DFT results

According to Meep, on r2SCAN, orthorhombic BaCd4Ge2 (space group Cmmm) has a wire grid polarizer contrast ratio at 193 nm of 2.8 dB and a TM transmittance of the wire-grid polarizer at 193 nm of 23 %.
According to Meep, on r2SCAN+U with the gap of HSE06, trigonal Mg2VO3 (space group P-3m1) has a wire grid polarizer contrast ratio at 193 nm of 2.2 dB and a TM transmittance of the wire-grid polarizer at 193 nm of 84 %.
At the Meep, on r2SCAN with the gap of HSE06 level, monoclinic Nd2(SO4)3 (neodymium sulfate) (space group C2/c) shows a wire grid polarizer contrast ratio at 193 nm of 0.0 dB and a TM transmittance of the wire-grid polarizer at 193 nm of 96 %.
According to Meep, on r2SCAN+rVV10, Pb3GeO5 (space group P21) (gap: own, wavelength: 193, period: 100, width: 30, height: 150) has a wire grid polarizer contrast ratio at 193 nm of 31.7 dB and a TM transmittance of the wire-grid polarizer at 193 nm of 28 %.
At the Meep, on r2SCAN+U with the gap of HSE06 level, Mn2V3O8 (space group P4332) shows a wire grid polarizer contrast ratio at 193 nm of 36.0 dB and a TM transmittance of the wire-grid polarizer at 193 nm of 29 %.
At the Meep, on r2SCAN level, rhombohedral Ni3Se8 (space group R-3) shows a wire grid polarizer contrast ratio at 193 nm of 27.8 dB and a TM transmittance of the wire-grid polarizer at 193 nm of 28 %.
At the Meep, on r2SCAN with the gap of HSE06 level, rhombohedral Sm6OsO12 (space group R-3) shows a wire grid polarizer contrast ratio at 193 nm of 5.7 dB and a TM transmittance of the wire-grid polarizer at 193 nm of 69 %.
According to Meep, on r2SCAN with the gap of HSE06, orthorhombic TmMn2O5 (space group Pbam) has a wire grid polarizer contrast ratio at 193 nm of 42.3 dB and a TM transmittance of the wire-grid polarizer at 193 nm of 27 %.
At the Meep, on r2SCAN with the gap of HSE06 level, pseudowollastonite-type strontium germanate (space group C2/c) shows a wire grid polarizer contrast ratio at 193 nm of 4.5 dB and a TM transmittance of the wire-grid polarizer at 193 nm of 74 %.
At the Meep, on r2SCAN with the gap of HSE06 level, trigonal CaIr2O6 (space group P-31m) shows a wire grid polarizer contrast ratio at 193 nm of 14.2 dB and a TM transmittance of the wire-grid polarizer at 193 nm of 46 %.
At the Meep, on r2SCAN with the gap of HSE06 level, rhombohedral Ba3CaSi8 (space group R32) shows a wire grid polarizer contrast ratio at 193 nm of 12.6 dB and a TM transmittance of the wire-grid polarizer at 193 nm of 29 %.
According to Meep, on r2SCAN, monoclinic V5C2 (space group C2/c) has a wire grid polarizer contrast ratio at 193 nm of 22.6 dB and a TM transmittance of the wire-grid polarizer at 193 nm of 34 %.